DFT results

Calculations on SrCuSi [P63/mmc] with r²SCAN yield a V/N of 23 A^3/atom.

With HSE06, we obtain for tetragonal Cd$_3$SiO$_5$ (cadmium oxyorthosilicate) [No. 132] a computed E$_g$ (direct) of 2.38 eV.

With r²SCAN, we obtain for cubic GaNbRh$_2$ [No. 225] a ΔH$_f$ of -0.6 eV atom⁻¹.

Calculations on tetragonal Sn$_2$BeMgAs$_4$ [No. 82] with r2SCAN+rVV10 yield a computed energy band gap of 0.9 eV.

Calculations on a (11$\bar{2}$3)-oriented surface of trigonal Ti$_3$O [No. 163] with r2SCAN+rVV10 yield a surface energy γ of 2.4 J m-2.

With HSE06, we obtain for rhombohedral CoVB$_2$O$_6$ [No. 148] a computed E$_g$ (direct) of 2.41 eV.

With HSE06+D3, we obtain for MgGa2SeS3 [Pnma] a V/N of 22 A^3/atom.

Calculations on Cs3Rb3In6Sb4Te8 [P-1] with r2SCAN+rVV10 yield a volumetric mass density of 4.94 g/cm^3, a ΔE vs. competing phases of 54 meV atom⁻¹ and a cohesion energy of 2.88 eV atom⁻¹.

With r2SCAN+rVV10, we obtain for monoclinic Rb$_2$GeS$_3$ [No. 12] a volumetric mass density of 3.14 g/cm^3, a ΔE vs. competing phases of -28 meV atom⁻¹ and a cohesion energy of 3.62 eV atom⁻¹.

Calculations on a (110)-oriented surface of chalcopyrite-type zinc silicon diphosphide with r2SCAN+rVV10 yield a surface energy γ of 1.1 J m-2.

Calculations on orthorhombic HgSrS$_2$ [No. 62] with r²SCAN yield an incompressibility of 33 GPa.

Calculations on a (102)-oriented surface of tetragonal AlGaCuLiS$_4$ [No. 82] with r²SCAN yield a surface energy γ of 0.7 J m-2.

Calculations on scrutinyite-type stannic oxide with r²SCAN yield a volumetric mass density of 7.03 g/cm^3, a ΔE vs. competing phases of 17 meV atom⁻¹ and a cohesion energy of 4.83 eV atom⁻¹. When SnO2 (cassiterite, P42/mnm) is measured, the density is 6.99 g/cm³ (gem-quality mineral). When SnO2 (rutile, P42/mnm) is measured, the cohesive energy is 330 kcal/mol, or 4.77 eV per atom.

With BEEF-vdW, on RPBE's structures, we obtain for a (112)-oriented surface of tetragonal Cd$_2$PdMg [No. 139] (slab: large) an energy of adsorption E$_{ad}$ of hydrogen at the BEEF-vdW level of 0.19 eV, a CO adsorption energy (BEEF-vdW) of -0.61 eV and a ΔE_H* − ΔE_CO* (BEEF-vdW) of 0.80 eV.

With r²SCAN, we obtain for orthorhombic Pt$_2$SrBaO$_6$ [No. 59] a volumetric mass density of 9.03 g/cm^3, a ΔE vs. competing phases of 68 meV atom⁻¹ and a cohesion energy of 4.89 eV atom⁻¹.

Calculations on the (001) surface of CsRuIr2As3 [F222] (slab: large) with BEEF-vdW, on RPBE's structures (remark: relaxed again to a volume 8% larger than its try's) yield an energy of adsorption E$_{ad}$ of oxygen at the BEEF-vdW level of 0.30 eV, a H$_2$O adsorption energy (BEEF-vdW) of -0.58 eV and a ΔE_O* − ΔE_H$_2$O* (BEEF-vdW) of 0.89 eV.

Calculations on trigonal GdO (gadolinium(II) oxide) [No. 164] with r2SCAN+rVV10 yield a G of 39 GPa and a Young's modulus of 103 GPa.

Calculations on orthorhombic Zn$_2$NiCa [No. 63] with r²SCAN yield a G of 26 GPa and a Young's modulus of 67 GPa.

With r²SCAN, we obtain for tetragonal LuLiO$_2$ [No. 141] a volumetric mass density of 7.51 g/cm^3, a ΔE vs. competing phases of 7 meV atom⁻¹ and a cohesion energy of 6.07 eV atom⁻¹.

With r²SCAN, we obtain for cubic Ta$_8$Ba$_7$O$_{24}$ [No. 221] a volumetric mass density of 8.61 g/cm^3, a ΔE vs. competing phases of 26 meV atom⁻¹, a cohesion energy of 6.93 eV atom⁻¹ and a Fermi-level density of states of 0.22 per eV per atom.

With r²SCAN, we obtain for rhombohedral WTi$_4$Sc$_3$N$_8$ [No. 166] (no spin) a V/N of 10 A^3/atom.

With r²SCAN, we obtain for hexagonal AlFe$_2$C [No. 194] a volumetric mass density of 5.95 g/cm^3, a cohesion energy of 5.09 eV atom⁻¹ and a Fermi-level density of states of 0.314 per eV per atom.

With r²SCAN, we obtain for orthorhombic Zr$_3$BN [No. 63] a ΔH$_f$ of -1.1 eV atom⁻¹.

Calculations on ilmenite-type CuVO3 [R-3] with HSE06 yield a computed energy band gap of 1.4 eV.